With DFT (PBEsol), we obtain for a 2D slab of In₂SeS (+1.2% biaxial strain in its plane) a mean NN distance of 2.586 Å, a thickness between the outermost atoms of 5.195 Å, a minimum first-shell distance around In of 2.544 Å and a longest In–neighbour distance in the first coordination sphere of 2.770 Å.
Calculations on Ru₂GeSi in P2₁ (-2.25% uniaxial strain along [010], other dimensions held) with DFT (PBE) yield a mean NN distance of 2.416 Å, a minimum first-shell distance around Ge of 2.444 Å and a longest Ge–neighbour distance in the first coordination sphere of 3.034 Å.